DFT results

formula; space group; system; theory; remark; result
diamond cubic silicon; -; interstitial Re atom (Re_i), μ_tot(q = +1) = 0 μB, μ_tot(q = 0) = 1 μB; HSE06; -; "ΔQ (+1/0) 0.45 amu^½ Å; maximum ionic displacement between the +1 and 0 charge states 0.02 angstrom"
SiClF2(ads) → SiClF(ads) + F(ads) on Si-terminated C54-phase TiSi2(111); -; -; optB88-vdW//rev-vdW-DF2; the same calculation in rev-vdW-DF2 missed its lab check; activation energy from the adsorbed reactant 0.47 eV
zinc-blende SiGe; F-43m; interstitial F next to interstitial H, an ordered alloy, charge 0, C3v symmetry; RPBE at r2SCAN's lattice; -; "defect bond length d_H-Ge from a single-k-point calculation in the 64-site supercell 1.589 angstrom; defect bond length d_F-Si from a single-k-point calculation in the 64-site supercell 1.741 angstrom"
clean copper (111) surface; -; "HfCl4 adsorbed on a full inhibitor layer of benzenethiol (bound by PhSH → C6H5S* + ½ H2; 5.4 per nm²), less one molecule per cell,, surface cell area 1.48 nm², p = 10 Pa"; transition-state theory on rev-vdW-DF2//r2SCAN+rVV10; "not checked against measurements; with estimated vibrations"; log10 of the equilibrium fractional coverage by the intact molecule at 250 °C, ignoring reactions -10.6
amorphous phase of In-Ga-Zn-O with 1:4:1 cation stoichiometry; -; "Ga atom (neighbours O at 1.87, 1.88, 1.89, 1.99 and 2.12 Å; nearest metal Zn at 2.88 Å; 2.62 Å from the defect) at interstitial H (charge 0; as H on metal; nearest metals Zn at 2.0 Å, Ga at 2.1 Å, Ga at 2.6 Å, Ga at 2.9 Å and Ga at 3.2 Å)"; HSE06 on r2SCAN geometries; "a learned potential made the glass; this method's Ga and In couplings were 30 to 70% too small in two measured radicals; the isotropic part lacks core polarization; this form is never the stable one in HSE06"; "⁶⁹Ga isotropic hyperfine coupling constant -29.6 MHz; ⁶⁹Ga hyperfine tensor eigenvalue closest to zero -29.0 MHz; gallium-69 principal hyperfine parameter A of intermediate magnitude -29.2 MHz; largest-magnitude principal component of the gallium-69 hyperfine interaction -30.5 MHz"
the reaction chd* → cyclo[CH2CHCHCHCHCH]* + H* on N/Ti-terminated TiN(100); -; chd: 1,3-cyclohexadiene; RPBE//rev-vdW-DF2; the reactant is unbound in this method, so this means little; activation energy from the adsorbed reactant 1.16 eV
h-BN-like Al0.67Sc0.33N with 8.33% B substitution on the cation sublattice, layers constrained to be planar; -; εxx = εyy = -1% referred to the wurtzite phase's (0001) plane, one SQS realization, Al28Sc16B4N48; HSE06 on r2SCAN+rVV10 geometries; not checked against measurements; energy relative to the wurtzite film 226.9 meV per formula unit
amorphous phase of In-Ga-Zn-O with 1:2:1 cation stoichiometry; -; "Ga atom (with a share of the trapped electrons; neighbours O at 1.88, 1.88 and 1.89 Å; nearest metal In at 2.67 Å; 1.57 Å from the defect) at an O vacancy (charge 0; the missing O was bonded to 1 In, 2 Ga and 1 Zn; nearest metals Ga at 1.6 Å, In at 1.6 Å, Zn at 1.9 Å, Ga at 3.2 Å and Ga at 3.2 Å)"; r2SCAN; "such values missed their lab check; a learned potential made the glass; includes a lasting rearrangement of the glass"; "⁷¹Ga quadrupolar coupling constant C_Q 7.0 MHz; electric-field-gradient (EFG) asymmetry η 0.39"